[mBEEF] Ag7Cu (space group P4/mmm), -2% biaxial strain in the (110) plane: density of states within about 0.2 eV of the Fermi level = 0.265 states/eV per atom
[PET-OMat-S (machine-learned potential)] Mg₄Ta₂Ni₃Pd₃ (space group P4/mmm): energy of formation = -0.3 eV/atom
[HSE06 hybrid DFT] CdZnSeTe (space group Pmm2): calculated smallest direct gap = 1.535 eV
[DFT (PBEsol)] Ag₄Al₃ (space group I4mm), (001) plane strained biaxially by +2.4%, remaining dimensions unchanged (remark: doubtful): density of states within about 0.2 eV of the Fermi level = 0.380 states/eV per atom
[MACE-MPA-0 (machine-learned potential)] Ni₅Cu₄In₂Sb (space group P3m1) (remark: without LO-TO splitting): top optical phonon = 209 cm-1
[DFT (PBEsol)] RuIr6Ag3 (space group P3m1): energy of formation = 0.2 eV/atom
[HSE12] Ba₂SiTeSe₃ (space group P2₁/m): calculated smallest direct gap = 3.004 eV
[MS-B86bl] Sc2SnS4 (space group Cmcm) (remark: doubtful: it includes the strain energy of another functional's geometry): energy of formation = -1.4 eV/atom
[DFT-LDA] CaBe2Ge2-type YIr₂Si₂, +2.4% [001] uniaxial strain: density of states within about 0.2 eV of the Fermi level = 0.544 states/eV per atom
[WC] CeSn (space group I4₁/amd): density of states within about 0.2 eV of the Fermi level = 3.455 states/eV per atom, mean Fermi velocity = 1.138 10⁵ m/s, spin polarisation near the Fermi level = 57.62 %, largest spin moment on one atom = 0.495 μB
[rev-vdW-DF2] CaGeCl₄ (space group C2/m): lowest optical phonon at the zone centre (negative if imaginary) = -65.07 cm⁻¹
[MACE-MPA-0 (machine-learned potential)] InGaB₂N₄ (space group I4̄2m): elastic constant C44 = 122.3 GPa, Poisson's ratio (Hill average) = 0.287, Vickers hardness (empirical estimate) = 16.40 GPa, longitudinal speed of sound in a polycrystal = 7.897 km/s, transverse speed of sound in a polycrystal = 4.316 km/s, elastic Debye temperature = 680.5 K
[MACE-MPA-0 (machine-learned potential)] Ba₂PtNi₃ (space group R3̄m): lowest optical phonon at the zone centre (negative if imaginary) = 45.51 cm⁻¹
[DFT (PBEsol)] SrCa₂In₄O₉ (space group R32) (remark: doubtful): hole mass (harmonic mean over directions) = 1.937 m_e
[PET-OMat-S (machine-learned potential)] rubidium lithium molybdate (RbLiMoO₄) (space group P6₃) (remark: doubtful: the cell is unstable against strain in DFT): bulk modulus = 22 GPa
[DFT (PBEsol)] CaGeBr₆ (space group Fm3̄m): bulk modulus = 23 GPa
[SevenNet-0+D3(BJ) (machine-learned potential)] Ba2ScBiPb2O9 (space group Cmmm): volume = 15 Å³/atom
[DFT (PBEsol)] Fe₄CoPdNi₂ (space group I4/mmm): lattice constant a = 3.580 Å, lattice constant c = 14.25 Å, density = 9.203 g/cm³, mean distance to the nearest neighbour = 2.492 Å
[HSE06 hybrid DFT] BaAu₂VSe₄ (space group I222), moments aligned ferromagnetically: largest spin moment on one atom = 1.171 μB
[evGW0@r²SCAN] C₃H₅N₉ (space group P1̄), ε_biax = +3% in the (001) plane: calculated band gap = 6.9 eV
[r²SCAN+D3(BJ)] C8H7PO2 (space group P21): density = 1.437 g/cm³, mean distance to the nearest neighbour = 1.175 Å, lattice constant a = 4.098 Å, lattice constant b = 7.535 Å, lattice constant c = 12.58 Å, β of the conventional cell = 98.61 °
[PET-OMat-S+D3(BJ) (machine-learned potential)] TlKS (space group Pnma): energy of formation = -0.8 eV/atom
[MS2] LaFeCN (space group P4/nmm), at 10 GPa: calculated band gap = 0.0 eV
[SCAN+rVV10] Hf2ZrSe4Te2 (space group P-3m1), +0.5% biaxial strain in the (0001) plane: density of states within about 0.2 eV of the Fermi level = 0.132 states/eV per atom, energy relative to the unstrained cell = 0.366 meV/atom, mean in-plane stress, positive in tension = 0.505 GPa
[HSE06 hybrid DFT] Cd3HgZnS5 (space group R3m): energy of formation = -0.7 eV/atom
[DFT (PBEsol)] Ag3InSn2 (space group P6/mmm): energy of formation = 0.0 eV/atom
[r2SCAN meta-GGA] BeAs₂ (space group C2/c), ε_biax = -1.6% in the (001) plane: volume = 19 Å³/atom
[DFT (PBEsol)] NaCuMnSe₂ (space group Cm), ε_biax = -0.8% in the (001) plane (remark: doubtful): hole mass (harmonic mean over directions) = 0.342 m_e
[PET-OMAD-S (machine-learned potential)] Pd5Hg (space group P4/mmm) (remark: without LO-TO splitting): top optical phonon = 218 cm-1
[r²SCAN+SOC] Y2RePt3Si4 (space group P-4m2), +1.5% biaxial strain in the (001) plane: volume = 17 Å³/atom
[DFT-LDA] NbMo₂PtSe₈ (space group P2/m): density of states within about 0.4 eV of the Fermi level = 0.652 states/eV per atom
[HSE06 hybrid DFT] CuCd₂ScTe₄ (space group C2): calculated band gap = 2.3 eV